Simulation summary

When the complex formed by a substitutional vanadium impurity at the silicon site and silicon on the carbon site in 4H-SiC (4H polytype, charge -1, spin 1, on the quasi-cubic site of C and the quasi-cubic site of Si, about C3v symmetry, nucleus: Si with 4 C at 1.84 to 1.89 Å, 3.18 Å from the atom with the most spin, mean of 6 alike) is calculated with HSE06 (remark: the isotropic part lacks core polarization), the eigenvalue of A(²⁹Si) closest to zero is -6.39 MHz, the intermediate-magnitude principal value of the ²⁹Si hyperfine tensor is -6.90 MHz and the largest-magnitude principal value of the ²⁹Si hyperfine tensor is -8.53 MHz.

We ran HSE06 on the zinc-bismuth pair (ZnSi–BiSi) in Si (charge 0, spin 1/2, about Cs symmetry, nucleus: Si with 4 Si at 2.35 to 2.36 Å, 3.76 Å from the atom with the most spin) (remark: probably depends on the cell's size; the isotropic part lacks core polarization) and found that its eigenvalue of A(²⁹Si) closest to zero is -6.52 MHz, its intermediate-magnitude principal value of the ²⁹Si hyperfine tensor is -6.94 MHz and its largest-magnitude principal value of the ²⁹Si hyperfine tensor is -21.6 MHz.